DFT results

Formula	Symmetry	Functional	Result	measured
NbPd5Zn4	P4/mmm	DFT (r2SCAN)	ρλ along the worst axis 12.5 ×10⁻¹⁶ Ω m²	-
Al₄Zn₂Hf₃	C2/m	DFT (r2SCAN)	E_f -0.42 eV atom⁻¹	-
TlSr2TaO6	P21/c	DFT (r2SCAN)	n-type DOS effective mass 0.50 m0; conduction band effective density of states N_c at room temperature 9e+18 cm^-3; splitting between the lowest and second-lowest conduction bands 0.00 eV; m_h* 2.0 m0; hole density-of-states effective mass 4.1 m0; effective DOS N_v (T = 300 K) 2.1e+20 cm^-3	-
OsLa₃O₈	P1̄	DFT (r2SCAN)	number of 5d electrons per lanthanum atom in filled states 1.1; mean energy of the filled lanthanum 5d states measured from the valence band edge -3.18 eV; number of 4f electrons per lanthanum atom in filled states 0.2; mean energy of the filled lanthanum 4f states measured from the valence band edge -2.26 eV; number of 5d electrons per osmium atom in filled states 4.8; mean energy of the filled osmium 5d states measured from the valence band edge -6.28 eV	-
ZrYAs	I4/mmm	DFT (r2SCAN)	Y 4d PDOS at E_F (states/eV/Y atom) 1.14; Zr 4d PDOS at E_F (states/eV/Zr atom) 0.92; As 4s PDOS at E_F (states/eV/As atom) 0.009; As 4p PDOS at E_F (states/eV/As atom) 0.075	-
SnPd₆Mg	P4/mmm	DFT (r2SCAN)	minimum Pd–Pd interatomic distance 2.79 Å; nearest-neighbour Mg–Pd distance 2.80 Å; nearest-neighbour Pd–Sn distance 2.80 Å	-
AlGaTe₃	Cc	r2SCAN+rVV10	11 component of the elastic stiffness tensor in Voigt notation 61.9 GPa; 12 component of the elastic stiffness tensor in Voigt notation 18.5 GPa; 13 component of the elastic stiffness tensor in Voigt notation 13.2 GPa; 22 component of the elastic stiffness tensor in Voigt notation 53.0 GPa; 23 component of the elastic stiffness tensor in Voigt notation 12.3 GPa; 33 component of the elastic stiffness tensor in Voigt notation 76.0 GPa	-
AgK₂PS₄	P1̄	r2SCAN+rVV10	number of 3p electrons per potassium atom in filled states 6.0; mean energy of the filled potassium 3p states measured from the valence band edge -13.31 eV; number of 4d electrons per silver atom in filled states 9.8; mean energy of the filled silver 4d states measured from the valence band edge -3.00 eV; number of 3p electrons per phosphorus atom in filled states 2.8; number of 3p electrons per sulfur atom in filled states 4.8	-
Al₄Ag₈Ca	I4/mmm	DFT (r2SCAN)	ρλ along the worst axis 20.8 ×10⁻¹⁶ Ω m²	-
CaKCl₃	Pm3̄m	r2SCAN+rVV10 shifted to the HSE06 gap	refractive index extrapolated to infinite wavelength 1.61; high-frequency dielectric constant 2.58; index of refraction n for 589 nm light 1.63; Abbe number 45; energy at which direct absorption first reaches 1 per micrometre 6.46 eV; theoretical absorption onset relative to the band gap 0.32 eV	CaKCl3 (chlorocalcite, Pnma): refractive index = 1.568 (at 589 nm, mean index, very low birefringence)
CeGeOSe₂	P2₁/m	DFT (r2SCAN)	μ_0M 0.048 T; spin polarization P at the Fermi energy 74 %	-
ordered NbW₂.₅Mo₂.₅	C2/m	DFT (r2SCAN)	number of 4d electrons per niobium atom in filled states 4.2; occupied Nb 4d band centre relative to E_F -2.68 eV; number of 5d electrons per tungsten atom in filled states 4.9; occupied W 5d band centre relative to E_F -2.82 eV; number of 4d electrons per molybdenum atom in filled states 5.2; occupied Mo 4d band centre relative to E_F -2.77 eV	-